Q: What does PBE0-D3(BJ)//ωB97X-D3(BJ) give for gaseous Ta(NH2) (name: amidotantalum)?
A: The relative electronic energy of the quintet state (triplet = 0) is 0.14 eV.

Q: What does ωB97M-V//ωB97X-D3(BJ) give for gaseous BCl2(OiPr) (name: dichloro(isopropoxy)borane) (remark: not checked against measurements; the ion is at best metastable)?
A: The VDE of the anion is 1.12 eV.

Q: What does ωB97M-V//PBE0-D3(BJ) give for the gas-phase reaction InH3 + NH3 → InH2(NH2) + H2 (remark: not checked against measurements)?
A: The molar enthalpy of reaction, Δ_rH_m, at 298 K is -7.2 kJ/mol, the Gibbs free energy change of the reaction at 298 K and 1 bar is -5 kJ/mol, the Gibbs free energy change of the reaction at 500 K and 1 bar is -4 kJ/mol and the Gibbs free energy change of the reaction at 700 K and 1 bar is -4 kJ/mol.

Q: What does PBEsol on HSE06 geometries give for C on N's site next to a vacancy of N in wurtzite AlN (P63mc) (charge -1, spin 1/2, about Cs symmetry, nucleus: Al with 2 N at 1.90 Å and 1 C at 1.92 Å, 3.15 Å from the atom with the most spin) (remark: the isotropic part lacks core polarization)?
A: The isotropic component of the aluminum-27 hyperfine interaction is 169 MHz and the axial part b of the aluminum-27 hyperfine interaction (A∥ = A_iso + 2b) is 10.7 MHz.

Task: estimate the r2SCAN+rVV10 result for a single ruthenium adatom on a pseudomorphic copper monolayer on ruthenium (0001) (remark: not checked against measurements; the adatom is metastable, as it's lower once it enters or rearranges the surface; it may sink or react before it hops; it's partly embedded in the top layer; the added element's arrangement is assumed).
Answer: lowest hopping diffusion barrier 0.496 eV and activation barrier for atomic exchange between the adatom and the surface layer 0.235 eV

Task: estimate the rev-vdW-DF2 result for N(ads) on Rh(111).
Answer: net atoms-in-molecules (AIM) charge of the adsorbate -0.68 e, work function change upon adsorption at one adsorbate per 1.01 nm² 0.07 eV and maximum harmonic vibrational wavenumber of the adsorbate 517 1/cm

Q: What does HSE06 hybrid DFT give for interstitial H near the a-Al2O3/a-InGaZn4O7 interface (amorphous InGaZn4O7 layer, 1.7 Å away from interface 2, bonded to 1 oxygen when the charge is +1 and to 2 zinc when it is -1) (remark: one site in one model; this method missed its lab check)?
A: The isotropic H-1 hyperfine coupling constant of the atom with the largest spin density, charge state 0 is 1231.6 MHz.

Q: What does DD-r2SCAN give for the zinc-hydrogen pair (Zn_Ga–H_i) in GaInO4Zn (P2/m) (ordered cations, spin moment of 1 μB in the +1 charge state and 0 μB in the 0 charge state)?
A: The configuration coordinate displacement ΔQ for the +1/0 transition is 3.29 amu^½ Å and the maximum displacement of any atom between the q = +1 and q = 0 geometries is 0.28 Å.

Q: What does optB88-vdW//r2SCAN+rVV10 give for the reaction OH* + Si(nBu)(OH)3 → C4H11O3Si* + H2O (Si(nBu)(OH)3 = butyltrihydroxysilane) on a-SiO2 slab with 4.1 surface OH per nm² (1.45 nm² supercell) (remark: r2SCAN+rVV10 missed its lab check on barriers; one patch of a glass that a learned potential made; the reference surface relaxed to a lower form; the slab has a lower form)?
A: The E_TS relative to the separated reactants is -0.08 eV.

Task: estimate the ωB97M-V//ωB97X-D3(BJ) result for gaseous Ag(CO) (name: carbonylsilver) (remark: not checked against measurements).
Answer: ionisation energy (vertical) 6.79 eV, adiabatic ionisation energy 6.31 eV, vertical electron affinity EA_v 0.92 eV, adiabatic EA with the anion optimized to a complex of weakly interacting fragments 1.11 eV and vertical detachment energy (VDE) of the anion as a loosely bound fragment complex 1.13 eV

Q: What does PBEsol on rescaled r2SCAN geometries give for oxygen in an interstitial position (O_i) in Al3Nb (I4/mmm) (P_O2 = 1 bar, solid solution only, compounds not considered) (remark: not checked against measurements; beyond the dilute limit, so only a formal value)?
A: The log₁₀ solubility of O (O/host atomic ratio) at 100 °C is 17.5, the log₁₀ solubility of O (O/host atomic ratio) at 400 °C is 7.6 and the log₁₀ solubility of O (O/host atomic ratio) at 800 °C is 3.2.

Q: What does r2SCAN+rVV10 give for P42/nmc tetragonal ZrO2:(Sc,F), Sc on 12.5% of cation sites, F on 6.25% of anion sites (zero external stress, random alloy modelled by one Zr28Sc4O60F4 SQS)?
A: The ECN of F is 2.8 and the d_mean(F), bond length is 2.203 Å.

Q: What does optB88-vdW//r2SCAN+rVV10 give for the reaction Ru(EtCp)2 → C14H17Ru* + H* (by C-H scission; Ru(EtCp)2 = bis(ethylcyclopentadienyl)ruthenium) at a full inhibitor layer of pyridine (bound by pyridine → C5H4N* + ½ H2; 4.7 per nm²), less one molecule per cell, on bare (111) face of copper (1.48 nm² supercell) (remark: not checked against measurements; an unconfirmed saddle)?
A: The E_TS relative to the separated reactants is 1.14 eV, the transition-state energy relative to the adsorbed state is 2.26 eV and the transition-state destabilization by the inhibitor (positive if raised), inhibited minus uninhibited surface at their respective best sites is 0.96 eV.

Q: What does r2SCAN+rVV10 give for a vanadium film strained to the in-plane lattice constant of monolayer MoS2 (3-monolayer film)?
A: The electron work function is 3.41 eV, the nearest-neighbor distance from the first layer to substrate S is 2.34 Å, the q_Bader per atom (first layer) is 0.65 e, the magnitude of the Hirshfeld spin population N↑ − N↓ per atom in the top layer is 2.18 Bohr magnetons and the d-band center of the top layer relative to the Fermi level is 0.90 eV.

Task: estimate the PBE0-D3(BJ)//ωB97X-D3(BJ) result for the gas-phase dissociative ionization e⁻ + BaMe → Ba + CH3⁺ + 2 e⁻ (remark: not checked against measurements).
Answer: thermodynamic threshold (T = 0 K) 11.91 eV

Q: What does r2SCAN-D4//ωB97X-D3(BJ) give for the gas-phase dissociative electron attachment e⁻ + SiMe2(NC4H8) → SiMe2 + NC4H8⁻ (ligand: pyrrolidino) (remark: not checked against measurements)?
A: The thermodynamic threshold (T = 0 K) is 2.49 eV.

Task: estimate the PW6B95-D3(BJ)//ωB97X-D3(BJ) result for the product complex of the gas-phase abstraction MoCl4 + CH3 → MoCl3 + CH3Cl (quartet) (remark: not checked against measurements).
Answer: ΔH(298 K) relative to separated reactants -43.2 kJ/mol

Q: What does ωB97M-V//ωB97X-D3(BJ) give for the gas-phase dissociation InMe(NiPr2)⁺ → InMe⁺ + NiPr2 (remark: not checked against measurements)?
A: The energy of dissociation at 0 K is 2.93 eV.

Task: estimate the r2SCAN meta-GGA result for a Ga atom (neighbours O at 1.84, 1.87, 1.88 and 1.88 Å; nearest metal Ga at 3.23 Å; 4.31 Å from the defect) at an O vacancy holding one H (charge 0; as H on metal; the missing O was bonded to 2 In and 2 Ga; nearest metals In at 1.7 Å, Zn at 1.8 Å, Ga at 2.2 Å, Ga at 3.2 Å and Ga at 3.6 Å) in amorphous mixed oxide of indium, gallium and zinc in the atomic proportions 2:3:1 (remark: not checked against measurements; a learned potential made the glass; it may ionize in a larger cell; this method's Ga and In couplings were 30 to 70% too small in two measured radicals; the isotropic part lacks core polarization; this form is never the stable one in HSE06).
Answer: isotropic hyperfine parameter for ⁶⁹Ga 115 MHz, smallest-magnitude ⁶⁹Ga A-tensor principal value 112 MHz, principal value of A(⁶⁹Ga) with the second-largest magnitude 112 MHz and principal ⁶⁹Ga hyperfine coupling constant of largest magnitude 121 MHz

Q: What does ωB97M-V//ωB97X-D3(BJ) give for the gas-phase dissociative electron attachment e⁻ + SnMe2(CF3) → SnMe(CF3) + CH3⁻ (remark: not checked against measurements)?
A: The thermodynamic threshold (T = 0 K) is 1.56 eV.

Task: estimate the B3LYP-D4/C-PCM result for the intermediate in the aqueous oxidation of the Si-Si bond of Si(SiH3)F2-SiH3 (a cluster model of silicon) by ClO⁻ (3 further explicit waters, etchant at 1 mol/L, multistep oxidation; at this point: adduct).
Answer: length of the Si–Si bond to the leaving group 2.377 Å, internuclear separation R(Si–O) of the new bond 1.814 Å and ∠(new ligand–central atom–leaving group) 84 deg

Task: estimate the PBEsol ΔSCF on r2SCAN+rVV10 geometries result for a surface O atom (bonded to H and 2 Al, and to Mo of the adsorbate; level with the adsorbate-free surface's top heavy atom) beside the adsorbed product of the step O-H* + O-MoF5* → (O)2MoF4* + HF (earlier: MoF6 binds at O-H and loses F as HF) on (0001)-oriented α-Al2O3 with its surface hydroxylated to 15.3 bridging OH per nm² (adsorbed at a surface density of 0.73 × 10¹⁴ per cm²) (remark: its lab check passed, but had no case like this; the product may have lower forms).
Answer: O 1s XPS peak position on a binding-energy scale zeroed at the adsorbate-free surface's vacuum level and calibrated with one measured line 536.33 eV and O 1s core-level shift with respect to the substrate line 1.99 eV

Q: What does r2SCAN meta-GGA give for an In atom (bonded to 5 O and 1 H; to 6 O without the defect; 2.20 Å from the defect) at interstitial H (charge -1; as H on metal; nearest metals Zn at 1.7 Å, Zn at 1.8 Å, In at 2.2 Å, Zn at 3.3 Å and Zn at 3.3 Å) in amorphous In-Zn oxide (In:Zn = 1:1) (remark: not checked against measurements; a learned potential made the glass; usually not the lowest form at this charge; includes a lasting rearrangement of the glass; without the cell's charged background, about 0.2 eV higher per unit of positive charge; with the core hole its sign may differ)?
A: The initial-state In 1s core-level binding energy shift relative to the In average in the defect-free film is -0.03 eV and the initial-state chemical shift of the In 1s XPS binding energy from the same atom's defect-free value is 0.24 eV.

Q: What does r2SCAN meta-GGA give for the fluorine-silicon pair (F_O–Si_Hf) in hafnon (HfO4Si) (charge -1, C1 symmetry, local vibrational mode: the only one, mainly a stretch of Si-F, in a phonon gap)?
A: The kinetic energy distribution (KED) fraction for the F atom in the defect is 0.54, the kinetic energy distribution (KED) fraction for one silicon atom 1.61 Å from the defect's fluorine is 0.35 and the tilt of the defect F atom's oscillation direction away from the c-axis is 56 deg.